Calculated properties

Q: What does GW (G0W0 from HSE06) give for CdCu2SiSTe2Se in Cm (+2.4% shear deformation between [100] and [010])?
A: The computed smallest direct gap is 1.282 eV.

Q: What does DFT (LDA) give for ordered AlP0.4As0.6 in C2?
A: The computed smallest direct gap is 1.770 eV.

Task: estimate the DFT (LDA) result for ordered AgInSe0.5S1.5 in C2 (+1.5% biaxial strain parallel to (001)) (remark: doubtful: the gap is so narrow that the bands may be crossed or inverted).
Answer: computed smallest direct gap 0.016 eV

Q: What does GW (G0W0 from HSE06) give for CuLa2LiO2S2 in P-4m2 (+1.6% biaxial strain parallel to (100))?
A: The computed smallest direct gap is 3.436 eV.